Relaxed structures from a DFT study of Ga on Al's site near the interface of amorphous Al2O3 on amorphous InGaZn4O7

They can include metastable forms and reference structures, such as a clean host or a free molecule. Learned potentials proposed many of the starting structures, and made any amorphous part.

A periodic cell (Al51Ga12In11O155Zn44), relaxed in HSE06:
273
Lattice="11 0 0 0 11 0 0 0 25.5228" pbc="T T T"
Al 3.584 1.326 0.034
Zn 0.541 1.311 0.234
Zn 3.435 4.34 0.174
Zn 2.335 6.884 0.236
O 8.568 7.743 0.232
O 5.413 3.96 0.277
Al 10.598 4.61 0.304
Zn 5.084 8.639 0.311
Zn 10.548 7.89 0.438
Ga 6.636 0.483 0.494
O 6.982 9.711 0.564
O 3.202 8.803 0.751
In 7.54 5.802 0.851
O 5.961 7.173 1.365
Zn 8.611 2.254 1.456
O 2.925 5.625 1.502
O 3.941 1.833 1.696
O 10.417 1.536 1.886
O 6.843 1.343 2.104
O 7.743 3.938 2.109
O 10.757 4.522 2.118
O 0.775 7.636 2.126
In 7.726 8.479 2.123
In 5.679 3.165 2.317
Zn 4.432 6.526 2.395
Zn 1.261 5.753 2.56
Zn 2.332 8.886 2.573
O 8.491 6.579 2.654
Zn 10.727 10.889 2.864
O 9.498 9.374 2.984
O 1.675 10.671 3.027
Ga 3.027 0.953 3.059
Zn 0.315 2.827 3.144
O 4.854 4.879 3.331
Zn 10.473 7.742 3.612
O 3.762 7.922 3.62
In 8.922 4.806 3.679
O 6.917 9.58 3.652
O 2.162 2.467 3.78
O 4.384 0.015 3.853
Zn 6.296 0.625 3.858
O 5.533 2.521 4.386
O 1.909 5.482 4.439
Zn 5.229 8.968 4.448
Ga 8.612 10.009 4.618
O 10.208 3.395 4.711
In 3.385 3.894 4.651
O 10.258 0.148 4.833
Zn 5.741 5.722 4.855
O 0.894 8.377 4.917
O 9.93 6.304 5.035
Zn 2.579 7.324 5.082
O 7.559 5.005 5.317
Zn 0.968 10.308 5.326
O 7.648 0.422 5.369
O 6.335 7.372 5.577
Zn 4.261 0.517 5.725
In 0.367 4.846 5.754
O 8.911 8.626 5.789
Ga 8.109 6.862 5.914
Zn 9.413 1.55 5.952
O 4.617 4.638 6.094
O 2.415 0.254 6.216
In 6.434 3.224 6.195
O 5.04 9.754 6.217
O 1.805 3.607 6.676
In 10.71 7.939 6.652
O 3.244 7.729 6.848
Zn 6.606 10.805 6.922
O 5.372 1.465 7.041
Zn 1.519 1.685 7.043
O 8.181 2.46 7.153
Zn 5.337 8.135 7.238
O 0.555 6.166 7.438
Zn 2.818 9.602 7.434
O 0.743 9.507 7.459
O 10.704 1.488 7.609
O 8.745 6.926 7.737
Zn 4.676 5.122 7.979
O 6.243 4.046 8.201
Zn 2.33 6.799 8.241
O 6.749 9.632 8.445
Ga 1.966 3.853 8.535
O 5.598 6.757 8.547
Zn 4.232 1.2 8.594
Zn 9.698 2.87 8.554
Zn 0.048 10.848 8.655
Zn 6.991 2.372 8.809
Zn 7.298 5.632 8.85
O 2.556 2.139 8.901
O 3.838 10.318 8.939
Zn 10.24 5.728 8.976
O 3.111 5.136 9.126
In 8.321 8.526 9.157
O 8.781 4.477 9.348
O 0.391 4.021 9.425
O 9.508 10.137 9.691
O 5.688 1.408 9.943
O 2.349 7.759 9.853
O 8.559 2.051 10.081
Zn 5.695 10.247 10.092
O 10.451 7.14 10.276
O 1.175 10.976 10.261
O 7.537 7.096 10.423
Zn 5.527 7.284 10.405
In 2.848 9.621 10.699
Ga 8.569 0.381 10.821
In 2.15 1.697 10.982
Ga 8.424 3.684 11.114
Ga 1.091 7.275 11.067
Zn 3.475 5.106 11.241
O 4.761 8.85 11.246
Ga 5.408 2.477 11.401
O 6.606 3.899 11.359
Zn 0.409 4.407 11.39
Zn 10.785 9.983 11.404
O 7.188 10.375 11.352
O 3.707 3.183 11.496
Zn 8.985 6.964 11.738
O 3.481 0.322 11.828
O 9.602 4.938 11.842
O 4.947 6.147 11.949
O 1.71 5.779 12.045
O 1.201 8.824 12.045
O 9.792 0.44 12.169
O 0.737 2.665 12.153
O 9.413 8.666 12.647
Zn 6.473 5.305 12.78
O 8.464 2.642 12.889
Zn 4.737 7.856 12.983
Zn 7.753 9.592 13.022
O 5.637 1.633 13.134
Ga 10.195 1.988 13.125
Al 4.122 0.541 13.424
O 8.006 6.247 13.606
Zn 0.027 8.595 13.693
Zn 9.671 5.289 13.794
O 3.01 7.547 13.872
Al 2.009 6.084 14.015
Ga 7.122 2.424 14.117
Zn 1.58 2.699 14.139
Zn 4.322 3.259 14.09
O 6.349 8.332 14.101
O 2.747 4.447 14.211
O 0.22 6.681 14.21
O 3.2 1.671 14.296
O 6.196 4.072 14.335
O 4.234 9.993 14.34
O 0.21 1.248 14.408
O 10.546 3.735 14.376
O 7.226 10.64 14.607
O 1.247 9.634 14.846
Al 2.863 8.926 14.945
Al 7.579 7.325 14.966
Al 5.801 9.77 15.247
Al 0.376 0.011 15.556
O 7.802 1.888 15.767
O 9.052 7.838 15.835
Al 8.134 0.183 15.982
O 4.364 5.714 15.989
O 1.817 6.016 15.953
Al 0.186 6.719 16.034
O 9.724 10.429 15.96
Al 10.772 3.782 16.092
Al 2.965 4.471 16.12
Al 5.902 4.778 16.053
O 1.51 3.273 16.232
O 4.61 3.26 16.166
O 6.851 6.369 16.23
O 5.351 0.172 16.544
O 10.101 5.424 16.552
O 3.19 8.414 16.587
O 6.364 8.896 16.688
O 7.396 4.152 16.967
Al 9.741 8.97 16.965
O 0.914 0.556 17.052
Al 4.861 1.791 17.113
O 0.336 8.185 17.063
O 9.864 2.871 17.217
Al 3.543 6.515 17.396
Al 1.641 2.013 17.498
Al 7.976 2.543 17.521
Al 8.542 5.377 17.503
O 7.745 0 17.723
Al 6.451 7.463 17.789
Al 1.923 8.647 17.827
O 3.297 1.524 17.915
O 3.073 4.765 17.893
Al 6.089 10.243 17.962
O 6.186 2.334 18.217
O 5.055 6.562 18.421
O 7.803 6.596 18.561
O 2.448 7.205 18.619
O 9.487 9.425 18.665
O 2.198 10.039 18.825
O 1.116 2.965 18.88
O 9.189 4.568 19.044
O 8.815 1.894 19.067
Al 10.223 3.074 19.067
O 6.022 8.822 19.068
Al 8.941 0.134 19.233
Al 3.319 0.333 19.226
O 5.077 0.11 19.297
Al 2.526 4.199 19.434
Al 5.739 3.103 19.728
O 3.944 3.135 20.022
O 6.486 4.691 20.059
O 1.189 5.297 20.068
Al 8.228 5.593 20.126
Al 5.24 5.947 20.064
O 0.74 8.405 20.141
Al 10.012 8.496 20.056
O 10.656 0.236 20.273
Al 2.079 6.96 20.328
O 9.361 6.973 20.448
Al 1.177 10.143 20.418
O 3.628 5.61 20.625
Al 5.077 8.662 20.553
O 7.747 10.83 20.55
O 2.449 0.423 20.772
Al 6.088 0.367 20.826
O 10.57 3.029 20.89
O 3.358 8.35 20.956
O 5.826 2.064 21.141
O 5.915 7.179 21.174
Al 0.642 4.32 21.396
Al 10.699 1.447 21.647
O 9.491 9.164 21.633
O 5.312 10.006 21.645
Al 4.089 2.67 21.801
O 2.32 3.701 21.964
O 8.492 5.463 21.991
O 1.922 6.658 22.125
Al 9.099 7.24 22.174
Al 8.404 10.502 22.216
O 0.97 10.036 22.346
O 9.197 1.149 22.516
Al 3.33 5.359 22.495
Al 2.329 0.321 22.569
Al 3.021 8.082 22.727
O 3.915 1.174 22.779
O 4.657 4.074 22.794
O 1.012 1.579 22.894
O 6.837 0.309 23.013
O 0.137 4.751 23.003
Al 6.017 7.207 23.039
O 7.718 7.766 23.094
O 4.278 6.848 23.161
O 10.497 7.467 23.231
Al 10.629 9.28 23.35
Al 5.07 10.599 23.358
O 7.288 3.293 23.502
Al 8.193 4.825 23.547
O 3.285 9.847 23.477
Al 7.878 1.647 23.574
Al 0.871 6.326 23.617
Ga 1.506 3.337 23.75
O 8.961 9.912 23.868
O 5.822 8.845 24.046
Al 5.796 4.104 24.093
O 2.426 5.184 24.128
O 6.629 5.691 24.062
O 1.961 7.879 24.186
Al 7.728 8.846 24.562
O 2.949 2.738 24.82
Al 2.116 9.549 24.984
O 5.039 0.42 25.071
O 8.963 4.812 25.142
O 0.294 9.513 25.059
O 0.29 3.13 25.208
O 8.04 1.439 25.294
O 0.361 6.134 25.406
O 2.153 0.291 25.495

A periodic cell (Al51Ga12In11O155Zn44, charge +1, net moment 1 μB), relaxed in HSE06:
273
Lattice="11 0 0 0 11 0 0 0 25.5228" pbc="T T T"
Zn 0.366 0.965 0.175
O 5.566 3.884 0.195
O 8.607 7.801 0.182
Al 10.621 4.325 0.343
Zn 3.653 4.328 0.356
Zn 5.096 8.676 0.394
Ga 6.642 0.507 0.51
Zn 2.247 7.15 0.469
O 6.982 9.732 0.568
In 7.615 5.851 0.71
Zn 10.397 8.481 0.808
O 3.203 8.933 0.755
O 3.001 5.704 1.436
O 6.006 7.23 1.418
Zn 8.621 2.211 1.496
O 3.975 1.911 1.662
O 10.409 1.486 1.852
O 0.864 7.579 1.967
O 6.87 1.34 2.128
O 7.825 3.953 2.055
O 10.887 4.417 2.088
In 7.718 8.448 2.135
In 5.787 3.206 2.313
Zn 4.487 6.557 2.428
Zn 1.341 5.679 2.584
O 8.591 6.567 2.589
O 9.686 9.264 2.567
Zn 2.363 8.936 2.67
O 1.702 10.728 2.837
Zn 10.755 10.863 2.874
Ga 3.062 0.98 3.009
Zn 0.34 2.727 3.155
O 4.879 4.88 3.298
Zn 10.439 7.683 3.593
O 3.791 7.953 3.626
O 7.012 9.646 3.637
In 8.941 4.783 3.672
O 4.402 0.034 3.833
O 2.189 2.443 3.786
Zn 6.291 0.693 3.908
O 5.58 2.568 4.38
O 1.979 5.451 4.434
Zn 5.284 8.986 4.456
O 10.189 3.28 4.696
In 3.45 3.846 4.66
Ga 8.548 10.053 4.69
O 10.18 0.061 4.772
Zn 5.737 5.736 4.843
O 0.914 8.358 4.825
O 10.049 6.177 4.977
Zn 2.6 7.299 5.086
O 7.571 5.052 5.301
O 7.623 0.452 5.45
O 9.017 8.468 5.436
O 6.312 7.413 5.544
Zn 0.852 10.241 5.452
Zn 4.201 0.484 5.722
In 0.422 4.743 5.735
Zn 9.418 1.627 5.91
Ga 8.074 6.854 5.875
O 4.658 4.658 6.098
O 2.364 0.19 6.219
In 6.433 3.237 6.231
O 5.063 9.771 6.212
In 10.714 7.813 6.596
O 1.879 3.562 6.683
O 3.235 7.738 6.854
O 5.308 1.488 7.017
Zn 6.553 10.863 6.995
Zn 1.542 1.662 7.067
O 8.178 2.481 7.176
Zn 5.319 8.152 7.244
O 0.591 6.093 7.443
O 0.65 9.46 7.407
Zn 2.783 9.586 7.457
O 10.7 1.463 7.564
O 8.799 7.032 7.648
Zn 4.677 5.133 7.984
O 6.233 4.046 8.242
Zn 2.332 6.78 8.245
Zn 9.721 2.866 8.546
Ga 1.981 3.845 8.544
O 5.616 6.767 8.536
O 6.756 9.642 8.466
Zn 4.232 1.199 8.606
Zn 0.025 10.829 8.641
Zn 7.016 2.387 8.841
O 2.559 2.131 8.933
Zn 7.287 5.62 8.893
O 3.836 10.31 8.932
Zn 10.283 5.704 8.98
O 3.123 5.128 9.149
In 8.344 8.532 9.153
O 8.796 4.496 9.339
O 0.405 3.983 9.446
O 9.509 10.145 9.716
O 2.351 7.764 9.846
O 5.697 1.407 9.945
O 8.594 2.061 10.095
Zn 5.713 10.252 10.117
O 1.173 10.963 10.242
O 10.461 7.133 10.269
O 7.55 7.095 10.408
Zn 5.533 7.294 10.399
In 2.856 9.621 10.699
Ga 8.581 0.392 10.848
In 2.139 1.691 10.993
Ga 8.445 3.69 11.118
Ga 1.101 7.272 11.065
Zn 3.488 5.105 11.238
O 4.77 8.853 11.251
Ga 5.42 2.477 11.403
O 6.625 3.897 11.36
Zn 0.429 4.399 11.406
Zn 10.799 9.982 11.405
O 7.19 10.406 11.391
O 3.722 3.186 11.553
Zn 8.998 6.961 11.727
O 3.471 0.32 11.836
O 9.618 4.941 11.849
O 4.961 6.151 11.945
O 1.721 5.781 12.058
O 1.206 8.817 12.052
O 9.806 0.428 12.198
O 0.741 2.657 12.183
O 9.415 8.646 12.664
Zn 6.481 5.303 12.778
O 8.467 2.638 12.899
Zn 4.747 7.853 12.982
Zn 7.768 9.594 13.038
O 5.637 1.634 13.143
Ga 10.194 1.982 13.143
Al 4.121 0.545 13.429
O 8.007 6.24 13.617
Zn 0.034 8.578 13.696
Zn 9.675 5.294 13.799
O 3.021 7.543 13.881
Zn 4.31 3.266 14.038
Al 2.022 6.083 14.022
Ga 7.12 2.425 14.12
O 6.346 8.325 14.123
Zn 1.577 2.692 14.154
O 2.73 4.442 14.237
O 3.198 1.668 14.313
O 6.193 4.071 14.339
O 0.244 6.668 14.251
O 4.237 9.995 14.341
O 10.536 3.743 14.399
O 0.193 1.266 14.454
O 7.223 10.638 14.624
Al 2.866 8.932 14.934
O 1.245 9.633 14.851
Al 7.582 7.317 14.971
Al 5.797 9.762 15.253
Al 0.376 0.005 15.569
O 7.792 1.892 15.781
O 9.038 7.838 15.854
Al 8.133 0.188 15.99
O 4.369 5.699 15.994
O 1.858 6.029 16.013
O 9.722 10.434 15.982
Al 10.756 3.78 16.111
Al 2.986 4.436 16.129
Al 5.903 4.772 16.05
Al 0.211 6.704 16.068
O 4.593 3.25 16.151
O 1.495 3.274 16.263
O 6.865 6.365 16.254
O 5.326 0.164 16.562
O 10.104 5.429 16.595
O 3.196 8.418 16.579
O 6.361 8.907 16.71
O 7.386 4.153 16.994
Al 9.738 8.967 16.969
O 0.929 0.532 17.071
Al 4.837 1.787 17.096
O 0.334 8.19 17.073
O 9.85 2.877 17.25
Al 3.497 6.51 17.36
Al 1.62 2.005 17.514
Al 7.959 2.541 17.533
Al 8.515 5.402 17.516
O 7.734 0.019 17.737
Al 6.422 7.473 17.789
Al 1.929 8.654 17.801
O 3.095 4.728 17.916
O 3.288 1.554 17.954
Al 6.077 10.246 17.974
O 6.147 2.341 18.216
O 5.014 6.588 18.401
O 7.767 6.618 18.596
O 2.419 7.203 18.611
O 9.482 9.428 18.672
O 2.215 10.018 18.831
O 1.093 2.952 18.91
O 8.801 1.904 19.102
Al 10.192 3.103 19.087
O 9.161 4.596 19.086
O 5.977 8.828 19.095
Al 8.933 0.137 19.223
Al 3.327 0.325 19.226
O 5.083 0.131 19.314
Al 2.475 4.168 19.421
Al 5.697 3.118 19.708
O 6.427 4.699 20.036
Al 5.217 5.973 20.026
O 1.173 5.29 20.089
Al 8.182 5.64 20.143
Al 10.008 8.51 20.066
O 3.89 3.127 20.174
O 0.732 8.394 20.17
O 10.689 0.235 20.254
Al 2.039 6.98 20.315
Al 1.198 10.124 20.418
O 9.365 6.992 20.487
O 3.595 5.62 20.582
Al 5.027 8.663 20.581
O 7.754 10.816 20.551
Al 6.104 0.347 20.826
O 2.49 0.367 20.784
O 10.56 3.067 20.936
O 3.302 8.326 21.007
O 5.901 2.071 21.129
O 5.808 7.169 21.218
Al 0.547 4.424 21.457
Al 10.71 1.442 21.6
O 9.505 9.204 21.645
O 5.292 10.016 21.659
Al 4.322 2.61 21.873
O 8.258 5.609 22.011
O 1.852 6.624 22.167
Al 8.978 7.341 22.18
Al 8.385 10.508 22.225
O 2.146 3.963 22.254
Al 3.387 5.363 22.342
O 0.982 10.008 22.366
O 9.23 1.146 22.506
Al 2.374 0.271 22.561
O 3.935 1.174 22.817
O 1.072 1.545 22.793
O 4.719 4.103 22.814
Al 2.945 8.069 22.779
O 10.661 4.968 22.89
O 6.842 0.343 22.999
O 7.601 7.982 23.011
Al 5.958 7.224 23.106
O 4.159 6.777 23.215
Al 8.874 4.673 23.335
O 10.355 7.564 23.33
O 7.549 3.402 23.426
Al 10.596 9.365 23.368
Al 5.097 10.558 23.394
Al 0.694 6.459 23.543
O 3.282 9.812 23.467
Al 7.915 1.677 23.568
Ga 1.557 3.064 23.823
O 8.955 9.981 23.899
Al 6.035 4.241 24.035
O 5.721 8.861 24.088
O 6.554 5.896 24.226
O 1.826 7.899 24.25
O 1.771 5.146 24.474
Al 7.707 8.898 24.57
O 3.077 2.888 24.814
Al 2.151 9.648 24.974
O 5.061 0.433 25.067
O 0.182 2.877 25.064
O 9.117 4.835 25.108
O 0.297 9.781 25.09
O 2.216 0.413 25.306
O 8.024 1.471 25.287
O 0.681 5.704 25.287
Al 3.649 1.406 25.519

A periodic cell (Al51Ga12In11O155Zn44, charge -1, net moment 1 μB), relaxed in HSE06:
273
Lattice="11 0 0 0 11 0 0 0 25.5228" pbc="T T T"
Zn 3.589 4.429 0.049
Al 3.622 1.331 0.054
Zn 0.53 1.295 0.239
O 5.539 3.928 0.166
O 8.557 7.757 0.158
Al 10.66 4.584 0.338
Zn 2.213 6.992 0.381
Zn 10.505 7.901 0.43
Zn 5.08 8.631 0.363
Ga 6.64 0.492 0.497
O 7.006 9.725 0.563
In 7.54 5.807 0.671
O 3.192 8.854 0.762
Zn 8.613 2.272 1.431
O 2.99 5.629 1.428
O 5.991 7.205 1.403
O 3.98 1.83 1.704
O 10.414 1.524 1.85
O 6.867 1.349 2.099
O 7.761 3.958 2.055
O 10.858 4.474 2.115
O 0.864 7.6 2.074
In 7.742 8.441 2.111
In 5.715 3.189 2.283
Zn 4.461 6.521 2.394
O 8.61 6.557 2.521
Zn 1.358 5.686 2.582
Zn 2.367 8.902 2.623
Zn 10.735 10.879 2.843
O 9.536 9.339 2.963
O 1.692 10.685 3.009
Ga 3.06 0.956 3.069
Zn 0.327 2.784 3.165
O 4.866 4.869 3.317
Zn 10.514 7.697 3.547
In 8.926 4.811 3.632
O 3.794 7.918 3.623
O 6.961 9.572 3.641
O 4.418 0.001 3.844
O 2.177 2.447 3.79
Zn 6.329 0.637 3.855
O 5.552 2.523 4.377
Zn 5.269 8.971 4.444
O 1.945 5.469 4.455
Ga 8.643 9.994 4.612
O 10.19 3.374 4.694
In 3.421 3.864 4.67
O 10.28 0.141 4.808
Zn 5.757 5.727 4.837
O 0.937 8.386 4.858
O 9.945 6.322 5.005
Zn 2.612 7.304 5.085
O 7.577 5.014 5.283
Zn 1.003 10.321 5.295
O 7.678 0.419 5.359
O 6.357 7.379 5.56
Zn 4.298 0.531 5.715
In 0.368 4.825 5.752
O 8.923 8.641 5.832
Zn 9.433 1.576 5.912
Ga 8.133 6.858 5.906
O 4.658 4.649 6.096
O 2.448 0.263 6.202
In 6.463 3.236 6.186
O 5.065 9.758 6.219
In 10.762 7.948 6.596
O 1.845 3.604 6.68
O 3.265 7.729 6.851
Zn 6.639 10.807 6.916
O 5.403 1.471 7.048
Zn 1.534 1.688 7.025
O 8.199 2.458 7.151
Zn 5.344 8.121 7.218
O 0.571 6.182 7.432
O 0.779 9.513 7.437
Zn 2.852 9.614 7.412
O 10.722 1.484 7.599
O 8.72 6.876 7.738
Zn 4.695 5.123 7.98
O 6.264 4.046 8.211
Zn 2.341 6.802 8.244
Zn 9.707 2.873 8.535
Ga 1.985 3.852 8.537
O 5.608 6.765 8.548
O 6.774 9.658 8.458
Zn 4.244 1.201 8.584
Zn 0.059 10.84 8.635
Zn 6.998 2.356 8.796
Zn 7.322 5.631 8.829
O 2.577 2.143 8.928
O 3.856 10.318 8.94
Zn 10.26 5.727 8.953
O 3.134 5.133 9.143
In 8.339 8.51 9.107
O 0.416 4.024 9.441
O 8.803 4.474 9.361
O 9.523 10.119 9.694
O 5.69 1.412 9.949
O 2.375 7.744 9.873
O 8.572 2.044 10.082
Zn 5.713 10.248 10.092
O 10.473 7.12 10.286
O 1.181 10.968 10.258
O 7.551 7.112 10.422
Zn 5.546 7.291 10.405
In 2.858 9.623 10.688
Ga 8.578 0.367 10.811
In 2.149 1.699 10.986
Ga 8.436 3.682 11.106
Ga 1.111 7.262 11.078
Zn 3.486 5.111 11.226
O 4.77 8.853 11.253
Ga 5.418 2.474 11.406
O 6.622 3.889 11.382
Zn 0.413 4.408 11.394
Zn 10.794 9.961 11.383
O 7.181 10.406 11.381
O 3.722 3.19 11.56
Zn 8.999 6.964 11.722
O 3.473 0.32 11.838
O 9.604 4.936 11.861
O 4.956 6.149 11.953
O 1.721 5.773 12.074
O 1.206 8.815 12.054
O 9.8 0.414 12.169
O 0.732 2.658 12.168
O 9.411 8.649 12.669
Zn 6.482 5.305 12.781
O 8.475 2.635 12.907
Zn 4.734 7.856 12.979
Zn 7.756 9.592 13.025
Ga 10.193 1.958 13.113
O 5.631 1.631 13.152
Al 4.11 0.546 13.433
O 8.001 6.239 13.629
Zn 0.034 8.591 13.696
Zn 9.67 5.293 13.803
O 3.015 7.543 13.895
Zn 4.301 3.266 14.047
Al 2.015 6.079 14.036
Ga 7.118 2.425 14.119
O 6.34 8.335 14.11
Zn 1.558 2.707 14.155
O 2.728 4.44 14.249
O 3.179 1.672 14.303
O 6.185 4.069 14.342
O 0.238 6.684 14.252
O 0.18 1.264 14.441
O 10.566 3.765 14.409
O 4.227 9.999 14.351
O 7.219 10.64 14.619
O 1.245 9.647 14.852
Al 7.562 7.322 14.976
Al 2.859 8.932 14.952
Al 5.793 9.767 15.253
Al 0.369 0.015 15.571
O 7.797 1.891 15.777
O 9.018 7.839 15.858
Al 8.127 0.185 15.99
O 4.346 5.69 16.015
O 1.838 6.016 16.01
O 9.717 10.431 15.971
Al 10.771 3.795 16.122
Al 5.893 4.776 16.052
Al 0.207 6.713 16.068
O 4.59 3.248 16.16
Al 2.973 4.43 16.152
O 6.806 6.379 16.233
O 1.498 3.266 16.275
O 5.33 0.17 16.56
O 10.109 5.438 16.605
O 3.178 8.419 16.594
O 6.346 8.903 16.702
O 7.396 4.166 16.974
Al 9.726 8.968 16.968
O 0.901 0.556 17.074
Al 4.84 1.789 17.11
O 0.327 8.197 17.067
O 9.848 2.896 17.248
Al 3.494 6.489 17.398
Al 1.62 2.011 17.542
Al 7.963 2.549 17.521
Al 8.54 5.381 17.538
O 7.732 0.004 17.73
Al 6.406 7.46 17.789
Al 1.917 8.65 17.83
O 3.287 1.536 17.942
O 3.069 4.724 17.94
Al 6.075 10.247 17.976
O 6.169 2.344 18.203
O 5.007 6.567 18.431
O 7.766 6.604 18.567
O 2.409 7.193 18.619
O 9.476 9.432 18.666
O 2.215 10.035 18.828
O 1.088 2.947 18.934
O 8.791 1.898 19.079
Al 10.191 3.086 19.097
O 9.152 4.582 19.095
O 5.975 8.823 19.075
Al 8.931 0.137 19.231
Al 3.33 0.334 19.241
O 5.088 0.135 19.324
Al 2.504 4.193 19.499
Al 5.735 3.101 19.714
O 6.44 4.696 20.046
O 3.945 3.112 20.099
O 1.12 5.306 20.06
Al 8.167 5.635 20.147
Al 5.181 5.937 20.068
O 0.723 8.41 20.12
Al 9.999 8.509 20.059
O 10.672 0.247 20.253
Al 2.018 6.962 20.325
Al 1.182 10.136 20.414
O 9.324 7.004 20.459
O 3.561 5.584 20.626
Al 5.035 8.643 20.562
O 7.751 10.805 20.55
O 2.452 0.406 20.776
Al 6.103 0.345 20.866
O 10.516 3.041 20.935
O 3.305 8.338 20.962
O 5.902 2.07 21.139
O 5.851 7.159 21.175
Al 0.552 4.377 21.416
Al 10.72 1.431 21.638
O 9.522 9.194 21.636
O 5.29 9.985 21.654
Al 4.258 2.634 21.837
O 2.185 3.78 21.986
O 8.357 5.558 22.012
O 1.825 6.65 22.125
Al 9.022 7.301 22.183
Al 8.401 10.484 22.221
O 0.971 10.024 22.339
O 9.219 1.131 22.504
Al 3.283 5.347 22.497
Al 2.352 0.296 22.562
Al 2.962 8.075 22.734
O 3.944 1.157 22.761
O 4.706 4.083 22.807
O 1.045 1.557 22.879
O 10.763 4.837 22.946
O 6.83 0.326 22.973
O 7.627 7.954 22.987
O 4.209 6.841 23.135
Al 5.972 7.226 23.069
Al 8.936 4.602 23.338
O 10.43 7.494 23.262
O 7.547 3.384 23.386
Al 10.619 9.304 23.36
Al 5.067 10.557 23.382
Al 7.891 1.663 23.54
O 3.262 9.843 23.472
Al 0.819 6.361 23.65
Ga 1.628 3.234 23.768
O 8.964 9.949 23.881
Al 6.037 4.228 23.993
O 2.3 5.129 24.076
O 5.753 8.869 24.08
O 6.537 5.888 24.181
O 1.933 7.87 24.211
Al 7.702 8.888 24.549
O 3.06 2.757 24.817
Al 2.114 9.572 24.992
O 5.045 0.404 25.068
O 0.323 3.121 25.125
O 9.057 4.758 25.111
O 0.293 9.539 25.068
O 8.003 1.472 25.259
O 0.336 6.141 25.407
O 2.166 0.329 25.454
